Calculated properties

At the r²SCAN level, O-covered hcp Ru(11-20), 3.8 O atoms nm⁻², random deposition followed by annealing (averaged over 2 configurations, surface cell area 80 Å²) (remark: not checked against measurements) shows a fraction of reflected electrons with conserved in-plane wavevector of 0.60 and an electron interband reflection coefficient of 0.50.
At the ωB97X-D3(BJ) level, gaseous GaI3⁻ (doublet, anion of: gallium triiodide) shows a ZPE of 0.049 eV.
At the HSE level, Ge DB with Ge_2O backbonding near the GeO2/Ge(001) interface (0.9 Å into the Ge from interface 1, total charge 0, reaction: Ge• + H2 → Ge-H + H) (remark: one path at one site in one model; the released atom ends up bonded, not free; not checked against measurements) shows an initial-state energy relative to the isolated neutral dangling bond and gas-phase H2 of 0.44 eV, an energy of the transition state with respect to the neutral dangling bond plus free H2 of 1.76 eV and a reaction energy at infinite separation of reactants and products of 1.58 eV.
At the PBEsol + SOC + Landauer transport level, the 1/2[1 -1 1](3 1 0) APB in IrAl (CsCl structure) (remark: the same calculation in r2SCAN missed its lab check on pure metals' clean boundaries) shows a resistance–area product (RA) of 4.63 fΩ m², an average reflection probability R of 59.3 % and a G/A (Landauer) of 0.1281 ×10¹⁵ S/m².
According to r2SCAN+rVV10, the removal of one surface atom as Ir(g) on initially bare Ir(100), after adsorbing 6.8 H per nm² (1.18 nm² cell) (remark: not checked against measurements; an upper bound) has a lowest-energy removal cost among the sites examined, any ligands taken off the surface of 8.33 eV.
At the r2SCAN+rVV10 level, Si-doped polar orthorhombic Hf0.5Zr0.5O2 (Pca2₁) with Si on 6.25% of cation sites ((111) film, biaxial strain ε = -2%, one quasi-random cation arrangement in a Hf15Zr15Si2O64 cell) (remark: not checked against measurements) shows an a-axis lattice parameter of 5.262 Å, a b of 4.975 Å and a c lattice parameter of 5.011 Å.
At the DLPNO-CCSD(T)/CBS//B3LYP-D4 plus ωB97M-V/SMD solvation with no outer waters and a literature proton hydration energy level, the reaction [TeOF4(OH)]⁻(aq) ⇌ [TeO2F4]²⁻(aq) + H⁺(aq) (remark: the same calculation in ωB97M-V/SMD missed its lab check; the method's mean absolute error on like measurements is 4.4 log units) shows an acid dissociation exponent at 25 °C of 8.7.
According to r2SCAN+rVV10, the Ru monomer on Co(0001) with a quarter of the first-layer atoms replaced by In (remark: this method missed its lab check on metal adatoms; the adatom is metastable, as it's lower once it enters or rearranges the surface; the added element's arrangement is assumed) has an Ead, free-atom reference (negative for exothermic adsorption) of -5.221 eV.
At the r²SCAN level, the intrinsic SF on (111) in platinum (Pt) in #225 (remark: rough) shows a dilatation normal to the fault plane of 0.08 Å.
According to LAK on r2SCAN geometries, GaAs (F-43m) with Te on 3.12% of the As sites (6.9×10²⁰ cm⁻³) (periodic array of neutral dopants, at the undoped r2SCAN lattice, no spin-orbit coupling) (remark: not checked against measurements; the sampled k-points may miss some valleys) has an EF − E_CBM of the pure host at equal electron concentration with a homogeneous compensating background charge of 0.592 eV.
According to rev-vdW-DF2, a 4-layer stack of MoSe2 in AbA BcB CbC BaB stacking (sites lettered from the bottom, anions in capitals) (remark: not checked against measurements) has a lattice constant (fixed at the monolayer value) of 3.294 Å, an interlayer binding energy per van der Waals gap of 22.73 meV/Å², an electrostatic potential jump from the vacuum below to the vacuum above of -109.8 mV and an out-of-plane polarization P_2D (positive upward) of -0.972 pC/m.
According to r2SCAN+rVV10, the band of the bend of CH bonded to two C and Hf (mixed with the C-C stretch of CH bonded to two C and Hf; the 3rd highest in wavenumber of 5 such; 2 modes per cell) at the reacting site after the step O-H* + Hf(MeCp)2Me(OMe) → O-Hf(MeCp)2(OMe)* + CH4 on (101)-oriented alpha-cristobalite SiO2 with 4.9 Q3 Si-OH surface sites per nm² (cell covering 1.6 square nanometres) (remark: such values missed their lab check in r2SCAN+rVV10; the product may have lower forms) has an intensity-weighted average harmonic wavenumber of 954 cm-1.
According to rev-vdW-DF2, NH2 adsorbed on the Mo(110) surface precovered with 2.9 × 10^14 (CH3)3CN/cm² (1.75 nm² of surface per periodic cell) (remark: this method missed its lab check on clean surfaces) has a formation energy w.r.t. NH3(g) + H2(g) of -1.05 eV.
At the r2SCAN-D4//ωB97X-D3(BJ) level, the electron-induced heterolytic dissociation SiH(SiH3)2 → SiH3SiH⁻ + SiH3⁺ in the gas phase (remark: not checked against measurements) shows a thermodynamic threshold (T = 0 K) of 9.20 eV.
At the LAK on r2SCAN geometries level, an O atom (neighbours Zn at 1.92 Å (which has 4 O), Zn at 1.99 Å (4 O), Zn at 2.01 Å (4 O), In at 2.21 Å (5 O); 2.47 Å from the defect) at interstitial H (charge 0; as H on metal; nearest metals Zn at 1.7 Å, Zn at 1.8 Å, Zn at 2.9 Å, Zn at 3.2 Å and Zn at 3.2 Å) in amorphous InZnO_x (In/Zn = 1/5) (remark: a learned potential made the glass; this form is never the stable one in HSE06) shows an atomic s spin population ρs in the PAW sphere of 0.004 electrons and a np↑ − np↓ within the atomic PAW sphere of 0.087 electrons.
According to HISS, an O vacancy near the interface of SiO2 on Si0.75Ge0.25(001) strained to Si (5.6 Å into the amorphous SiO2 from interface 2, at a site bonded to 2 Si, Fermi level at the VBM of Si0.75Ge0.25, against O2 molecules) (remark: one site in one model; not checked against measurements) has a formation energy (q = 0) of 6.13 eV.